First-principles data

the reaction CH3CH2I* → CH2CH2I* + H* on Rh(111) precovered with 5.0 I per nm², 1.01 nm² cell by optB88-vdW//rev-vdW-DF2 (remark: the same calculation in rev-vdW-DF2 missed its lab check on clean surfaces' barriers; an adsorbed state may be short-lived) => reverse activation barrier from the separately adsorbed products 0.51 eV
H loss from SiHI2* to give SiI2* and H* on the Si-terminated (110) facet of Mo3Si already carrying 11.8 Si adatoms per nm², supercell area of 1.35 nm² by RPBE//rev-vdW-DF2 (remark: the surface itself rearranges; an adsorbed state may be short-lived) => reverse activation barrier from the separately adsorbed products 0.90 eV